Calculated properties

DFT (r2SCAN) predicts that ε-TiO (-2.4% biaxial strain in (10-10), no Poisson relaxation) (remark: without LO-TO splitting) has a highest Γ-point phonon frequency of 627 cm^-1.
PET-OMat-S (machine-learned potential) predicts that ordered Si0.3Ge0.7 (space group R3m, No. 160) ((0001) plane strained biaxially by -2%) has an energy relative to the unstrained structure of 9.622 meV atom⁻¹ and an average in-plane stress (tensile positive) of -3.492 GPa.
DFT (PBEsol) gives Pt5Au (space group Cmmm, No. 65) an average volume per atom of 15.3 A^3/atom.
DFT (PBEsol) predicts that Ag10InSn (space group C2/m, No. 12) (remark: without LO-TO splitting) has a highest Γ-point phonon frequency of 169 cm^-1.
DFT (r2SCAN) predicts that Na2SrSbF (space group P4/mmm, No. 123) has a m_e* of 0.23 m₀.
vdW-DF3-opt2 gives Hf2GaSb3 (space group P-4m2, No. 115) an average volume per atom of 22.1 A^3/atom.
rev-vdW-DF2 predicts that ScHf4 (space group I4/m, No. 87) has an average DOS within approximately ±0.4 eV of the Fermi level of 1.420 states/eV per atom.
hybrid DFT (HSE06) gives Pt3In (space group P63/mmc, No. 194) (remark: doubtful: it includes the strain energy of another functional's geometry) a ΔE_f of -0.46 eV/atom.
DFT (PBEsol) gives CsYHgBr6 (space group P312, No. 149) (at 2 gigapascals) an average volume per atom of 34.3 A^3/atom.
DFT (PBEsol) gives NbVN2 (space group Imm2, No. 44) (+2.4% [001] uniaxial strain) a computed VBM–CBM gap of 0.00 eV.
vdW-DF-cx gives CaInBi2 (space group C2/m, No. 12) an average DOS within approximately ±0.4 eV of the Fermi level of 0.445 states/eV per atom.
HSE12 predicts that AuAgZnIn (space group F-43m, No. 216) has an average DOS within approximately ±0.2 eV of the Fermi level of 0.160 states/eV per atom, an average band velocity magnitude at E_F of 18.25 10⁵ m/s, a Voigt–Reuss–Hill shear modulus of 14.16 GPa, a polycrystalline Young's modulus (Hill) of 40.48 GPa, a stiffness matrix element C11 of 99.31 GPa and a stiffness matrix element C12 of 94.53 GPa.